Simulation summary

Within a mean-field microkinetic model on optB88-vdW//rev-vdW-DF2 (worse than guessing on published processes), thermal ALD of Pt on Pt(111) from Pt(CH2CHCH2)2, then H2O2 (doses: 10 Pa for 2 s then 100 Pa for 10 s, with 5 s purges) (remark: this model missed its lab check; the precursor already loosens a ligand as it lands; the model has no sink for the precursor's carbon, so any that stays limits growth; saturation is unsure, as dense layers rebuild the surface; self-limited growth; growth that counts as self-limited may still rise with the dose) is found to have a net growth per cycle of platinum at a deposition temperature of 300 °C of 20 atoms/nm².